DFT results

crystal	symmetry	method	result
CsLi₂BrCl₂	No. 63	r2SCAN + spin-orbit coupling	valence spin splitting 0.00 meV; valence spin splitting coefficient α 0.00 eV Å; conduction spin splitting 0.00 meV; conduction spin splitting coefficient α 0.00 eV Å
C₁₁H₁₈F₃NO₃	No. 11	r2SCAN+rVV10	mean Bader basin volume (C) 7.4 Å³; mean Bader basin volume (H) 5.9 Å³; mean Bader basin volume (O) 17.8 Å³; mean Bader basin volume (N) 9.5 Å³; mean Bader basin volume (F) 15.5 Å³
Na₃NpO₄(OH)₂·2H₂O	No. 14	DFT-r2SCAN	r2SCAN gap without the coupling 1.72 eV
C₃₂H₂₄N₂O₂	No. 5	DFT-HSE06	calculated band gap 3.0 eV
Nb₂Ni₉Ga	No. 123	DFT-r2SCAN	formation energy -0.3 eV/atom
BiMgPuO₆	No. 163	r2SCAN shifted to the HSE06 gap	refractive index at 589 nm (across c) 2.80; refractive index at 589 nm (along c) 2.97
RbSnICl₂	No. 11	r2SCAN+rVV10	nearest neighbours (Sn–Cl) 2.49 Å; nearest neighbours (Sn–I) 3.01 Å; nearest neighbours (Rb–Cl) 3.28 Å
Mg₅SeS₄	No. 139	DFT-r2SCAN	energy above hull 13 meV/atom; cohesive energy 3.91 eV/atom; density 3.00 g/cm³